First-principles data

As substituting for Sn in Cu2Sn (P4/nmm) (site fraction 1/8) was studied in r2SCAN (remark: doubtful), where its substitutional energy equals 0.14 eV.